{"formula": "CaMg14Hf", "sg": "P4/mmm, #123", "xc": "r2SCAN", "elastic constant (C11) [GPa]": 65.2, "elastic constant (C12) [GPa]": 20.8, "elastic constant (C13) [GPa]": 38.4, "elastic constant (C33) [GPa]": 39.4, "elastic constant (C44) [GPa]": 37.4, "elastic constant (C66) [GPa]": 29.9}